{"formula": "pristine TiN(100)", "case": "reaction [C5H7O2]* + Mo(NtBu)2(NMe2)2 → NMe2* + [C5H7O2]Mo(NtBu)2(NMe2)* (Mo(NtBu)2(NMe2)2 = bis(tert-butylimido)bis(dimethylamido)molybdenum) at a full inhibitor layer of acetylacetone (enol) (bound by Hacac → C5H7O2* + ½ H2; 3.4 per nm²), less one molecule per cell,, 10 Pa gas pressure, 1.78 nm² cell", "xc": "transition-state theory on optB88-vdW//r2SCAN+rVV10", "remark": "not checked against measurements; an unconfirmed saddle; with estimated vibrations", "log10 of the rate constant of the reaction from the adsorbed state in s⁻¹ (250 °C)": -19.1}
{"formula": "Si", "case": "N interstitial, ground-state configuration in each charge state", "xc": "DD-r2SCAN", "relaxation volume (charge +1, Fermi level at the valence band top) [Å³]": 6.1, "relaxation volume (charge +1, Fermi level at the conduction band bottom) [Å³]": 3.4, "slope of the formation energy with tensile biaxial strain in the (001) plane (charge +1, Fermi level at the valence band top, minimum over orientations) [meV/%]": -135, "slope of the formation energy with tensile biaxial strain in the (001) plane (charge +1, Fermi level at the valence band top, maximum over orientations) [meV/%]": 125, "slope of the formation energy with tensile strain under uniaxial stress along [110] (charge +1, Fermi level at the valence band top, minimum over orientations) [meV/%]": -63, "slope of the formation energy with tensile strain under uniaxial stress along [110] (charge +1, Fermi level at the valence band top, maximum over orientations) [meV/%]": 135}
{"formula": "amorphous In-Ga-Zn oxide (In:Ga:Zn = 3:1:2)", "case": "In atom (neighbours O at 2.08, 2.10, 2.13, 2.21, 2.35 and 2.56 Å; nearest metal Zn at 3.08 Å; 3.9 Å from the defect) at interstitial H (charge 0; as H on metal; nearest metals Zn at 1.7 Å, Zn at 1.9 Å, Zn at 2.7 Å, In at 3.0 Å and Zn at 3.1 Å)", "xc": "r2SCAN", "remark": "a learned potential made the glass; the structure isn't a minimum in HSE06; this method's Ga and In couplings were 30 to 70% too small in two measured radicals; the isotropic part lacks core polarization; this form is never the stable one in HSE06", "isotropic ¹¹⁵In hyperfine coupling [MHz]": 76.4, "principal ¹¹⁵In hyperfine value (smallest in size) [MHz]": 71.0, "principal ¹¹⁵In hyperfine value (middle in size) [MHz]": 71.6, "principal ¹¹⁵In hyperfine value (largest in size) [MHz]": 86.5}
{"formula": "In-Ga-Zn oxide (amorphous, 1:3:6 metal atomic ratio)", "case": "O atom (neighbours Ga at 1.84 Å (which has 3 O), Ga at 1.87 Å (4 O), Zn at 1.97 Å (5 O); 2.88 Å from the defect) at an O vacancy holding two H (charge 0; as two H on metals; the missing O was bonded to 1 In, 1 Ga and 1 Zn; nearest metals Ga at 2.2 Å, Zn at 2.2 Å, In at 2.3 Å, Zn at 3.3 Å and Zn at 3.5 Å)", "xc": "LAK ΔSCF on r2SCAN geometries", "remark": "not checked against measurements; a learned potential made the glass", "core-level O 1s binding-energy shift (relative to its element's mean in the defect-free film) [eV]": 0.29}
{"formula": "reaction Ru(acac)* → Ru* + acac* on Ru(10-15)", "case": "acac: acetylacetonate", "xc": "harmonic transition-state theory on rev-vdW-DF2", "remark": "this method missed its lab check on barriers", "log10 of the forward rate constant in s⁻¹ (200 °C)": 6.9, "log10 of the forward rate constant in s⁻¹ (300 °C)": 7.9, "log10 of the forward rate constant in s⁻¹ (400 °C)": 8.5, "log10 of the backward rate constant in s⁻¹ (300 °C, per site at unit coverages)": 7.0}
{"formula": "gaseous GaC9H14NO, the monomer of Ga2(C7H8NO)2(Me)4 (C7H8NO has SMILES CC([O-])c1ccccn1)", "case": "from the crystal with space group P2/c, 2 formula units per primitive cell", "xc": "rev-vdW-DF2", "dipole moment [D]": 5.75}
{"formula": "AlN (wurtzite), Sc content 16.7% of cation sites", "case": "(0001) thin film under +2% biaxial strain, one quasirandom Al₄₀Sc₈N₄₈ supercell, monodomain state", "xc": "PBEsol", "remark": "not checked against measurements", "elastic constant C11 [GPa]": 307, "elastic constant C12 [GPa]": 125, "elastic constant C13 [GPa]": 120, "elastic constant C33 [GPa]": 205, "elastic constant C44 [GPa]": 113}
{"formula": "the reaction 3 MoO2Cl2(g) + 4 CO(g) → Mo(s) + 2 MoOCl3(g) + 4 CO2(g)", "xc": "optB88-vdW//rev-vdW-DF2", "remark": "this method missed its lab check, putting depositions too far uphill", "electronic reaction energy [eV]": -2.02, "reaction free energy with each gas at 1 bar (200 °C) [eV]": -0.92, "reaction free energy with each gas at 1 bar (300 °C) [eV]": -0.75, "reaction free energy with each gas at 1 bar (400 °C) [eV]": -0.58}
{"formula": "Si₀.₂₅Ge₀.₇₅(001) 2×1 surface with spectator H adatoms away from the reaction site", "case": "reaction Si2H6(g) → SiH3* + SiH3* (dissociative adsorption) at the two atoms of one dimer (bare Si and bare Si), 2.51 nm² surface cell", "xc": "HSE06-D3(BJ)//r2SCAN+rVV10 with a ωB97M-V cluster correction", "remark": "r2SCAN+rVV10 missed its lab check on barriers; one random arrangement of the alloy", "activation barrier (from the adsorbed state) [eV]": 0.74, "transition-state energy (relative to the separated reactants) [eV]": 0.17, "reverse barrier [eV]": 2.93, "overall barrier (largest rise from any state to a later one) [eV]": 0.74}
{"formula": "α-cristobalite SiO2(101) with 4.9 single silanols per nm²", "case": "band of the bend of OH bonded to Si (mixed with the motion of the slab's own bonds; Si-O stretch of OH bonded to Si; the higher in wavenumber of 2 such; 3 modes per cell) at the reacting site before the step O-H* + HfCl4 → O-HfCl3* + HCl, 1.6 nm² cell", "xc": "rev-vdW-DF2", "remark": "not checked against measurements", "infrared intensity (per cell, field normal to the surface) [km/mol]": 26}
{"formula": "the reaction CHNH2* → NH2* + CH* on Co/Si-terminated CoSi(100)", "xc": "optB88-vdW//rev-vdW-DF2", "remark": "the same calculation in rev-vdW-DF2 missed its lab check", "activation barrier from the adsorbed reactant [eV]": 1.30}
{"formula": "bare monoclinic HfO2(001)", "case": "etch step PF3(g) → F (on 2 Hf) + PF2 (on 1 Hf and 1 O) (PF3 breaking its P-F bond), 1.06 nm² cell", "xc": "transition-state theory on RPBE//r2SCAN+rVV10", "remark": "not checked against measurements; the surface is metastable, as it has a lower form", "log10 of the rate of crossing the barrier in s⁻¹ (from the gas at 1 Torr, per free site, 600 °C)": -1.2}
{"formula": "β-Ga₂O₃ (space group C2/m) doped with 1.6×10²¹ cm⁻³ I (2.78% substitution on the O sublattice)", "case": "periodic array of neutral dopants, site beside 3 Ga (1 of them tetrahedral), at the undoped r2SCAN lattice", "xc": "r2SCAN", "remark": "the same calculation in HSE06 missed its lab check; forms that distort the whole host were lower", "change from spin-orbit coupling in the optical effective mass (undoped host with as many electrons in rigid bands) [%]": 0.0}
{"formula": "single Cs atom on free-standing ML 1H-MoS₂ with an in-plane S divacancy, both vacancies in the top face at adjacent sites", "case": "adsorbed state for incidence from below", "xc": "r2SCAN+rVV10", "remark": "this method missed its lab check", "height above the sheet's mid-plane [Å]": -4.41}
{"formula": "aqueous cleavage of the Hf-O bond of Hf(OH)3-OZr(OH)3 (a cluster model of doped or mixed HfO2) by H2O2 (keeping its O-O bond)", "case": "3 additional explicit H₂O, etchant at 1 mol L⁻¹, path starting with binding of the new group at the metal center", "xc": "ωB97M-V/SMD//B3LYP-D4", "remark": "this method missed its lab check; includes the metal's uptake of water; the metal may hold too few waters; forms with a further bridge, which can be much lower, were left out", "Gibbs energy of the third intermediate relative to the separated reactants (with the bond whole and a new group other than water on the metal, 25 °C) [kJ/mol]": -89.3, "Gibbs energy of the fourth transition state relative to the separated reactants (2 H transfers, 25 °C) [kJ/mol]": -39.7, "Gibbs energy of the fourth intermediate relative to the separated reactants (with the bond whole and a new group other than water on the metal, 25 °C) [kJ/mol]": -42.3, "Gibbs energy of the fifth transition state relative to the separated reactants (Hf-O breaks, 25 °C) [kJ/mol]": -32.2, "Gibbs energy of the product complex relative to the separated reactants (25 °C) [kJ/mol]": -58.4}
{"formula": "a-InGaZnO₄ (low density, 5.24 g/cc)", "case": "H atom (of a hydroxyl; nearest O at 0.998 and 1.67 Å; its O has Ga at 1.85 Å (which has 4 O), In at 2.15 Å (3 O)) at interstitial H (charge -1; as a hydroxyl; nearest metals Ga at 2.5 Å, Zn at 2.5 Å, In at 2.7 Å, Zn at 3.0 Å and In at 3.1 Å)", "xc": "r2SCAN", "remark": "such values missed their lab check, which had only other elements; a learned potential made the glass; it may ionize in a larger cell; metals trap two of the electrons, and in HSE06 such forms are almost never as stable as charge +1; includes a lasting rearrangement of the glass", "quadrupole coupling C_Q of ²H [MHz]": 0.197, "field-gradient asymmetry η": 0.13}